Computed values

formula, space group, functional, remark, enthalpy of formation [eV/atom]
ordered SnS1.25Se0.75, "Pm, no. 6", OFR2, doubtful: it includes the strain energy of another functional's geometry, -0.46